Simulation summary

## tetragonal TiSrO3 [I4/mcm], osmium-for-titanium substitution, charge +2, spin 1, about C1 symmetry, nucleus: Sr with 12 O at 2.66 to 2.88 Å, 3.42 Å from the atom with the most spin, mean of 2 alike
PBEsol on HSE06 geometries results
remark: some of the distortion may be the host's own
quadrupole coupling eQVzz/h of ⁸⁷Sr: 10.2 MHz
net spin on the atom (in its Voronoi cell): 0.003 electrons

## ZrHfO4 [Pc], fluorine–strontium defect pair (F_O–Sr_Hf), polar orthorhombic phase, Hf and Zr in alternate (001) planes, charge 0, spin 1/2, on the O site with 2 Hf and 1 Zr at a mean 2.11 Å, about C1 symmetry, nucleus: Sr with 1 F at 2.25 Å and 7 O at 2.31 to 3.13 Å, part of the defect, 4.67 Å from the atom with the most spin
PBEsol on HSE06 geometries results
remark: this charge is never the stable one; the defect's images may have set the spin's place
quadrupole coupling eQVzz/h of ⁸⁷Sr: -21.3 MHz
net spin on the atom (in its Voronoi cell): 0.008 electrons

## monoclinic ZrO2, germanium–strontium defect pair (Ge_Zr–Sr_Zr), charge -1, spin 1/2, about C1 symmetry, nucleus: Sr with 7 O at 2.29 to 2.57 Å, part of the defect, 4.45 Å from the atom with the most spin
DD-PBE0 on HSE06 geometries results
remark: this charge is never the stable one; the sign means little, as η is near 1
quadrupole coupling eQVzz/h of ⁸⁷Sr: -84.5 MHz

## monoclinic HfO2 [P2_1/c], silicon–strontium defect pair (Si_Hf–Sr_Hf), charge -1, spin 1/2, about C1 symmetry, nucleus: Sr with 7 O at 2.27 to 2.61 Å, part of the defect, 4.41 Å from the atom with the most spin
PBEsol on HSE06 geometries results
remark: this charge is never the stable one; the sign means little, as η is near 1
quadrupole coupling eQVzz/h of ⁸⁷Sr: -93.7 MHz